Within transition-state theory with Eckart tunneling on ωB97M-V//ωB97X-D3(BJ), the gas-phase abstraction Co(EtCp)2 + H → Co(cyclo[C(CHCH3)CHCHCHCH])(EtCp) + H2 (remark: not checked against measurements) is found to have a log10(k∞/cm³ molecule⁻¹ s⁻¹) at 100 °C of -12.8, a log10(k∞/cm³ molecule⁻¹ s⁻¹) at 200 °C of -12.4, a log10(k∞/cm³ molecule⁻¹ s⁻¹) at 300 °C of -12.1 and a log10(k∞/cm³ molecule⁻¹ s⁻¹) at 400 °C of -11.8.

Within DFT (r2SCAN), the C vacancy (V_C) near the Al₂O₃/4H-SiC(0001) interface (1.4 Å deep in 4H-SiC from interface 1, Al₂O₃ on the (0001) Si face, 4-fold Si-coordinated site) (remark: one site in one model; the defect moves or rebonds away from this site; the same calculation in HSE06 missed its lab check) is found to have a thermodynamic charge-state transition energy (+2/0) measured from the valence band top of 4H-SiC of 1.50 eV.

Within ωB97X-D3(BJ), the gas-phase ligand exchange TaH3Cp2 + AlH3 → TaH4Cp + AlH2Cp is found to have a length of the newly formed Ta–H bond in the first product of 1.77 Å, a Ta–H Mayer bond order in the first product (new bond) of 0.98, a first product's Hirshfeld charge on tantalum of 0.43 e, a length of the newly formed Al–C bond in the second product of 2.23 Å, a Mayer bond order (MBO) of the newly formed Al–C bond in the second product of 1.88 and a Hirshfeld atomic charge of Al in the second reaction product of 0.40 e.

A surface Si atom (bonded to 4 O, and to Mo of the adsorbate; 1.4 Å below the adsorbate-free surface's top heavy atom) beside intact adsorbed Mo(C6H6)2 on dried amorphous SiO2, with strained, exposed Si and 1.4 free OH per nm² (coverage 0.69 per nm²) was studied in r2SCAN ΔSCF on r2SCAN+rVV10 geometries (remark: its lab check passed, but had no case like this; one small patch, and a learned potential made the glass; the surface is metastable, as it has a lower form), where its Si 2p3/2 binding energy (referenced to the vacuum level of the adsorbate-free surface, calibrated to one measured line) equals 108.14 eV, its Si 2p3/2 binding energy shift relative to the substrate peak equals -0.67 eV, its initial-state contribution to the Si 2p3/2 core-level shift relative to the substrate peak equals 0.53 eV and its final-state (screening) contribution to the Si 2p3/2 binding energy shift from the substrate line equals -1.20 eV.

a single H adatom on monolayer 1T-HfSe2 was studied in r2SCAN+rVV10 (remark: this method missed its lab check on barriers; may depend on the cell and k-mesh), where its lowest hopping diffusion barrier equals 0.252 eV.

Within HSE06 on r2SCAN+rVV10 geometries, antipolar o-HfO₂ (Pbca) with 6.25% of cation sites occupied by Al and 6.25% by V (unstressed, disorder represented by a single Hf₂₈Al₂V₂O₆₄ quasirandom cell) (remark: not checked against measurements) is found to have a theoretical bandgap energy (counting any defect levels) of 3.06 eV.

Within optB88-vdW//rev-vdW-DF2, Mo(cyclo[CCHCHCHCH])Cp adsorbed on Mo/Si-terminated tetragonal MoSi2(110) (remark: the same calculation in rev-vdW-DF2 missed its lab check; an adsorbate's ring lies on the surface, and has nearly left its metal) is found to have a ΔEf (vs. Mo(s), CH₄(g), H₂(g)) of 9.82 eV.

Ru on In's site in bixbyite In2O3 (Ia-3) (charge +1, spin 1, on the In site with 6 O at a mean 2.18 Å, about Ci symmetry, nucleus: In with 6 O at 2.12 to 2.29 Å, 3.34 Å from the atom with the most spin, mean of 2 alike) was studied in hybrid DFT (HSE06) (remark: the isotropic part lacks core polarization), where its smallest-magnitude principal component of the indium-115 hyperfine interaction equals 67.9 MHz, its intermediate-magnitude principal value of the ¹¹⁵In hyperfine tensor equals 68.4 MHz and its largest-magnitude principal component of the indium-115 hyperfine interaction equals 77.4 MHz.

an extra In atom in amorphous Ir45Ta55 (relaxed from the largest voids, mean over sites) was studied in RPBE on r2SCAN geometries (remark: the same calculation in r2SCAN missed its lab check; a learned potential made the glass; single hops understate the barrier to diffusion), where its smallest single-jump activation barrier equals 1.49 eV.

Within DD-RSH-CAM, the point defect Ba_In in ordered In₀.₁₂₅Al₀.₈₇₅N (Cm, #8) (ordered alloy) (remark: this method missed its lab check on levels) is found to have a FWHM at 300 K of the luminescence from electron capture by a centre of charge 0 of 0.60 eV.

Within HSE06 on r2SCAN geometries, an In atom (bonded to 5 O; 3.65 Å from the defect) at an O vacancy with one H 3.3 Å away (charge -1; as H on metal; the missing O was bonded to 2 Ga and 1 Zn; the metals nearest to the vacant site are Ga at 1.6 Å, In at 2.0 Å, Ga at 2.2 Å, Zn at 3.3 Å and In at 3.7 Å) in amorphous InGaZnO_x (In/Ga/Zn molar ratio 10/1/1) (remark: such values missed their lab check, which had only other elements; a learned potential made the glass; it may ionize in a larger cell; metals trap two of the electrons, and in HSE06 such forms are almost never as stable as charge +1; includes a lasting rearrangement of the glass) is found to have a ¹¹⁵In NMR quadrupolar coupling parameter C_Q of 312 MHz.

the Si–C bond-breaking reaction between H2O and the organosilicate low-k model compound Si(OH)₃-CH₃ in the aqueous phase (with 1 more explicit water, in pure H2O, direct path bypassing any adduct) was studied in ωB97M-V/SMD//B3LYP-D4 (remark: this method missed its lab check), where its Gibbs free energy of the reactant complex relative to the separated reactants at 25 °C equals 13.7 kJ mol⁻¹, its Gibbs energy of the transition state relative to the separated reactants (Si-O forming, Si-C breaking and H transfer, 25 °C) equals 206.4 kJ mol⁻¹ and its free energy of the product complex with respect to the isolated reactants at 25 °C equals -72.6 kJ mol⁻¹.

Within r2SCAN+rVV10 on rescaled r2SCAN geometries, the point defect Arᵢ in AlCTi₂ (P6₃/mmc, #194) (in equilibrium with argon at 1 bar, assuming no compound precipitates) (remark: not checked against measurements) is found to have a base-10 logarithm of the solid solubility of argon at 100 °C in atoms per matrix atom of -84.3, a base-10 logarithm of the solid solubility of argon at 400 °C in atoms per matrix atom of -50.0 and a base-10 logarithm of the solid solubility of argon at 800 °C in atoms per matrix atom of -34.1.

H diffusion along the Σ3(111)[11̄0] symmetric tilt GB in fcc Cu was studied in DFT (PBEsol) (remark: the same calculation in r2SCAN missed its lab check), where its relative energy of substitutional H, referenced to the most stable H state there equals 1.02 eV and its energy of H in the interstitial position above its ground-state configuration there equals 0.00 eV.

The Lu_Hf–Ti_Hf center in baddeleyite-type hafnium dioxide (charge +2, spin 3/2, about C1 symmetry, nucleus: O with 2 Hf at 2.17 to 2.19 Å, 1 Ti at 2.21 Å and 2 O at 2.47 to 2.48 Å, 2.47 Å from the atom with the most spin) was studied in r2SCAN on HSE06 geometries (remark: in a test radical the isotropic part was over 25% off the all-electron value), where its ¹⁷O Fermi contact term equals -27.4 MHz and its axial component of the ¹⁷O hyperfine tensor, (A∥ − A_iso)/2 equals -34.4 MHz.

cobalt disilicide (Fm3̄m, #225) (C1 (fluorite) structure, fully relaxed tensile deformation in the [211] direction) was studied in DFT (r2SCAN), where its minimum eigenvalue of the acoustic tensor at 7.5% tensile strain equals 28.0 GPa.